DFT results

At the r2SCAN meta-GGA level, the InAs(001)–LaH₂ interface shows an interfacial energy of -0.87 J/m².
At the r2SCAN with HSE06 band edges level, the SiGe(110)–CuSe₂ interface (remark: this method failed its lab check) shows a Schottky barrier height for electrons of 0.35 eV and a Schottky barrier height for holes of 0.69 eV.
According to r2SCAN+rVV10, hexagonal Zr(0001)/hexagonal Cr₂AlC(0001) has a separation work of 4.62 J/m², a shortest interatomic distance across the interface of 2.59 Å and a contact potential difference (CPD) of -0.34 eV.
At the r2SCAN+rVV10 level, orthorhombic BaPd(010)/cubic V₃Ge(110) shows a separation work of 1.86 J/m², a shortest interatomic distance across the interface of 2.50 Å and a contact potential difference (CPD) of -1.67 eV.